Computed values

Formula & System & Theory & Remark & Stable charge state at the VBM of In$_{0.5}$Ga$_{0.5}$As [e] & Stable charge q at the In$_{0.5}$Ga$_{0.5}$As conduction-band edge Fermi level position [e] \\
\hline
an O vacancy near the interface of Al2O3 on cation-terminated In0.5Ga0.5As(001) & 0.8 Å into the amorphous Al2O3 from interface 2, the lower cation-terminated (001) face of In0.5Ga0.5As against Al2O3, at a site bonded to 1 Al + 1 Ga + 1 In & HSE06 hybrid DFT & one site in one model; shallow levels aren't counted; includes a wider rearrangement of the stack; a lower structure may be missing & 2 & 0.00 \\